At the HSE06-D3(BJ)//r²SCAN+rVV10 level, Mo(C6H6)2 adsorbed on (0001) surface of β-Si3N4 with 6.0 OH and 6.0 NH groups per square nanometre (slab cell with a surface area of 1.50 nm²) (remark: not checked against measurements; a structure isn't fully relaxed; the slab has a lower form) shows a molecular E_ads, negative for exothermic adsorption of -0.76 eV.